HSE06 gives a (11-20) slab of CuOSSc (R-3m, #166) (5.4 Å thick) an electron affinity of 2.98 eV.
r2SCAN+rVV10 predicts that a cadmium substitutional on palladium (Cd_Pd) (next to 2 Ga, 2 Ge and 7 Pd) in GaGe2Pd8 (Immm, #71) (Cd doping level: 12.5%) has a density of states within about 0.4 eV of the Fermi energy of 0.282 states/eV per atom.